DFT results

Task: estimate the r²SCAN+rVV10 result for AgLa6Te8 (R-3, #148).
Answer: mean Bader charge on silver atoms 0.18 e, mean Bader charge on lanthanum atoms 1.57 e and mean Bader charge on tellurium atoms -1.20 e

Task: estimate the r²SCAN result for KAlF4 (potassium tetrafluoroaluminate) (P4/mbm, #127).
Answer: mean Bader charge on potassium atoms 0.91 e, mean Bader charge on aluminum atoms 2.65 e and mean Bader charge on fluorine atoms -0.89 e

Q: What does r²SCAN give for Al2Cu2Pt2TiSc (P-4m2, #115)?
A: The mean Bader charge on scandium atoms is 1.60 e, the mean Bader charge on titanium atoms is 1.51 e, the mean Bader charge on platinum atoms is -2.60 e, the mean Bader charge on copper atoms is -0.57 e and the mean Bader charge on aluminum atoms is 1.61 e.

Task: estimate the r²SCAN result for SnNbLa (P4/nmm, #129).
Answer: mean Bader charge on lanthanum atoms 1.18 e, mean Bader charge on niobium atoms 0.36 e and mean Bader charge on tin atoms -1.54 e

Task: estimate the r²SCAN result for AmSbO4 (P2_1/c, #14).
Answer: mean Bader charge on americium atoms 2.16 e, mean Bader charge on antimony atoms 3.08 e and mean Bader charge on oxygen atoms -1.31 e

Q: What does r²SCAN give for calcium-ferrite-type CaGa2O4?
A: The mean Bader charge on calcium atoms is 1.56 e, the mean Bader charge on gallium atoms is 1.97 e and the mean Bader charge on oxygen atoms is -1.37 e.

Task: estimate the r²SCAN result for RhMgY (P-62m, #189).
Answer: mean Bader charge on yttrium atoms 1.57 e, mean Bader charge on magnesium atoms 1.40 e and mean Bader charge on rhodium atoms -2.97 e

Task: estimate the r²SCAN+rVV10 result for V2NiTe6 (C2/m, #12).
Answer: mean Bader charge on nickel atoms 0.08 e, mean Bader charge on vanadium atoms 1.12 e and mean Bader charge on tellurium atoms -0.39 e

Q: What does r²SCAN+rVV10 give for SnI2 (tin(II) iodide) (C2/m, #12)?
A: The mean Bader charge on tin atoms is 0.98 e and the mean Bader charge on iodine atoms is -0.49 e.

Q: What does r²SCAN give for Cm2MoN4 (Fddd, #70)?
A: The average Bader charge of Cm is 1.93 e, the mean Bader charge on molybdenum atoms is 2.16 e and the mean Bader charge on nitrogen atoms is -1.50 e.

Task: estimate the r²SCAN result for NiCuBiS3 (P2_12_12_1, #19).
Answer: mean Bader charge on bismuth atoms 1.19 e, mean Bader charge on copper atoms 0.56 e, mean Bader charge on nickel atoms 0.50 e and mean Bader charge on sulfur atoms -0.75 e

Task: estimate the r²SCAN result for EuBa (P4/nmm, #129).
Answer: mean Bader charge on barium atoms 0.32 e and mean Bader charge on europium atoms -0.30 e

Q: What does r²SCAN+rVV10 give for Tl3SbBr6 (P2_1/c, #14)?
A: The mean Bader charge on thallium atoms is 0.70 e, the mean Bader charge on antimony atoms is 1.43 e and the mean Bader charge on bromine atoms is -0.59 e.

Task: estimate the r²SCAN result for Zr5GaSi3 (P63/mcm).
Answer: mean Bader charge on zirconium atoms 1.23 e, mean Bader charge on gallium atoms -1.02 e and mean Bader charge on silicon atoms -1.71 e

Q: What does r²SCAN give for InCoHf (Cmcm, #63)?
A: The mean Bader charge on hafnium atoms is 1.44 e, the mean Bader charge on cobalt atoms is -1.20 e and the mean Bader charge on indium atoms is -0.24 e.

Task: estimate the r²SCAN result for HfZrSi4 (Amm2).
Answer: mean Bader charge on hafnium atoms 1.45 e, mean Bader charge on zirconium atoms 1.42 e and mean Bader charge on silicon atoms -0.72 e